Calculated properties

* Ag₁₀W₃O₁₄ (silver tungsten oxide) (P2): HSE calculated band gap 1.62 eV
* CuNbSiSb (P4/nmm): r2SCAN+rVV10 density 7.69 g/cm³, energy above competing phases 56 meV/atom, cohesive energy 4.98 eV/atom, states at Fermi level 0.22 per eV per atom
* Ra2ThMoO6 (Fm-3m): HSE calculated least direct gap 1.20 eV, density 8.95 g/cm³, energy above competing phases 30 meV/atom
* intermetallic MnFe₃ (Fm-3m): r²SCAN volume 12.5 Å³/atom
* Mo₂BO₃F₃ (R32): r²SCAN volume 11.2 Å³/atom
* Ga₆B (gallium boride) (Pm-3m): r²SCAN volume 17.8 Å³/atom
* Ti₃SiO₆ (P1): r2SCAN+U density 4.11 g/cm³, energy above competing phases 31 meV/atom
* SrFe6Sb (C2/m): r²SCAN density 6.41 g/cm³, energy above competing phases 77 meV/atom, cohesive energy 4.26 eV/atom, states at Fermi level 0.64 per eV per atom
* MnSb₂Se₅ (P2₁/m): r2SCAN+rVV10 density 5.44 g/cm³, energy above competing phases 51 meV/atom, cohesive energy 3.21 eV/atom, states at Fermi level 0.19 per eV per atom
* intermetallic Zr₂Nb₃Fe₇ (P-3m1): r²SCAN formation energy -0.03 eV/atom
* SnIr2O6 (Pbcn): r2SCAN+rVV10 density 10.09 g/cm³, energy above competing phases 118 meV/atom, cohesive energy 5.16 eV/atom
* MnZr₃N₅ (manganese zirconium nitride) (P2₁/m): r²SCAN formation energy -1.48 eV/atom